According to MGGAC, a (100) surface slab of CaRuCuSi2 (thickness ≈ 8 Å, La substituted for the outermost Ca) (remark: doubtful) has a density of states within about 0.2 eV of the Fermi level of 0.439 states/eV per atom.
At the DFT-HSE06 level, the TiPd2(001) surface (I4/mmm, No. 139) (film 17.2 angstroms in thickness) shows a density of states within about 0.2 eV of the Fermi level of 0.608 states/eV per atom.